At the PBE0@PBE level, trigonal Zn$_6$HgMgS$_8$ in No. 156 shows a calculated band-gap energy of 2.9 eV.

According to HSE06@PBE, tetragonal SnSi$_3$Ge$_4$ in No. 115 (ε_[001] = -0.8%, uniaxial) (remark: doubtful: the step to a band edge, which was taken from another method's bands, may not hold here) has a calculated band-gap energy of 0.8 eV.

At the PBE level, monoclinic NbTa$_3$O$_{10}$ in No. 6 (+1% [010] uniaxial strain, lateral dimensions fixed) shows a calculated band-gap energy of 1.6 eV.

According to PBE0@PBE, trigonal GaIn$_3$Se$_4$ in No. 156 has a calculated band-gap energy of 1.7 eV.

According to PBE, Ba2TiSnO6 in Pmm2 (+1% biaxial strain in the (010) plane) has a calculated band-gap energy of 1.6 eV.

According to MS2, trigonal MoTa$_2$C$_3$ in No. 164 has a calculated band-gap energy of 0.0 eV.

At the HSE06 level, cubic SrSnO$_3$ (strontium tin oxide) in No. 221 (constrained to the SrTiO$_3$ lattice) shows a calculated band-gap energy of 4.5 eV. In the lab, unstrained SrSnO3 (Pnma) shows a band gap of 4.0 eV (approximate value).

At the GW (G₀W₀@PBE) level, rock-salt silver monochloride in No. 225 (biaxially strained by -3% in the (110) plane) shows a calculated band-gap energy of 2.0 eV. Measurements on unstrained AgCl (rock-salt, Fm-3m) find a band gap of 3.2 eV (300 K, indirect).